ordered Si0.5Ge0.5 in Imm2, #44, ε_biax = -2.4% in the (001) plane, all other strains zero by PBEsol → energy relative to the unstrained cell 15.44 meV/atom, mean in-plane stress, positive in tension -4.818 GPa
BaSrMgB2S6 in Cm, +2% biaxial strain in the (100) plane, other dimensions held by r²SCAN → energy relative to the unstrained cell 6.569 meV/atom, mean in-plane stress, positive in tension 2.274 GPa
zinc-blende ZnS in F-43m, +3% shear strain between [110] and [001] by PBEsol → energy relative to the unstrained cell 2.640 meV/atom, shear stress 1.462 GPa
CsHF in C2/m, #12, uniaxially strained by +1.5% along [100], zero transverse strain by r²SCAN (remark: doubtful) → energy relative to the unstrained cell 0.663 meV/atom, uniaxial stress, positive in tension 0.583 GPa
stannite Cu2ZnGeS4 in I-42m, +2.4% uniaxial strain along [001] by MACE-MPA-0+D3(BJ) (machine-learned potential) → energy relative to the unstrained cell 1.546 meV/atom, uniaxial stress, positive in tension 1.150 GPa
Al3PAs2 in I-4m2, +2% biaxial strain in the (001) plane, other dimensions held by r²SCAN → energy relative to the unstrained cell 9.702 meV/atom, mean in-plane stress, positive in tension 3.394 GPa
SrRu2O6 in P-31m, #162, (10-10) plane strained biaxially by -1.6% by GAM → energy relative to the unstrained cell 3.151 meV/atom, mean in-plane stress, positive in tension -2.026 GPa
ZnTe in F-43m, #216, +1.5% [001]/[110] shear strain by bond-order (force field) → energy relative to the unstrained cell 0.508 meV/atom, shear stress 0.396 GPa